First-principles data

Crystal; Case; Functional; Remark; Result
bare W(110) slab; "Si atom (in C2H6Si; bonded to 2 C, and to 3 W of the surface) of the adsorbed product of the step SiMe3* → SiMe2* + Me* (earlier: SiMe3(NMe2) dissociates at its bond to NMe2), adsorption density 0.88 nm⁻²"; RPBE ΔSCF on r2SCAN+rVV10 geometries; "its lab check passed, but had no case like this; the product may have lower forms"; Si 2p3/2 binding energy (referenced to the Fermi level, calibrated to one measured line) 99.40 eV
Al(CH₃)₃(ads) → Al(CH₃)₂(ads) + CH₃(ads) on mixed-terminated (Al/Ir) IrAl(110); -; harmonic transition-state theory on r2SCAN+rVV10//rev-vdW-DF2; "the same calculation in rev-vdW-DF2 missed its lab check on barriers; the path may not begin at the reactant's pose; no saddle was found on the path"; "lg(k_rev/s⁻¹) at 300 °C, site-normalised, unit coverages 10.3; log₁₀ of the surface reaction probability per collision from the gas phase at 300 °C 0.0"
AlN; isotropic average; HSE06 (partly with r2SCAN force constants) + Boltzmann transport (3- and 4-phonon scattering); only informally compared with measurements; κph at room temperature for monoisotopic material 341 W/m-K
SiCl* + H* -> HCl* + Si* step on the Rh(211) slab; -; RPBE//rev-vdW-DF2; "the path may rise further; only an estimate, as no saddle converged; a reactant or product has no intact minimum"; barrier height from the separately adsorbed reactants 3.07 eV
β-Ga₂O₃ (space group C2/m) doped with 1.6×10²¹ cm⁻³ Hf (4.17% substitution on the Ga sublattice); periodic supercell, dopant charge state q = 0, site next to 6 O, undoped r2SCAN cell parameters, site point group m, SOC not included; r2SCAN; the same calculation in HSE06 missed its lab check; "rigid-band optical effective mass of the undoped host along the a axis at the same electron density 0.501 mₑ; m*_opt along b (rigid-band model of the undoped host at the same electron density) 0.479 mₑ; rigid-band electron optical mass normal to the (001) plane of the dopant-free host at the same carrier concentration 0.475 mₑ"
hydroxylated monoclinic HfO₂(1̄11) surface (2.3 terminal OH/nm², 2.3 bridging OH/nm²); "Hf atom (in Br3Hf; bonded to 3 Br, and to 3 O of the surface) of reacted HfBr4 (split into Br3Hf (on Hf and O) and Br (on Hf)), adsorption density 0.76 nm⁻²"; PBEsol ΔSCF on r2SCAN+rVV10 geometries; "not checked against measurements; other products may be lower; less sure for a transition metal in a compound"; ΔBE(Hf 4f7/2) vs. gas-phase HfBr₄ (reference Hf bonded to 4 Br) -1.75 eV
Sn(NMe2)4 adsorbed on Mo(110), with half a layer of O in threefold hollows (2×1); adsorbed as the whole molecule, 0.89 per square nanometre; rev-vdW-DF2; not checked against measurements; energy of adsorption, negative when adsorption is favorable -2.40 eV
stack of MoS2, MoS2 and WS2 (bottom to top) in AbA BcB CaC stacking; stacking sequence read from the bottom up, capital letters denote anions, lattice-matched by strain; optB86b-vdW; not checked against measurements; "VBM relative to the vacuum level above -5.543 eV; CB edge position vs. top vacuum level -4.459 eV"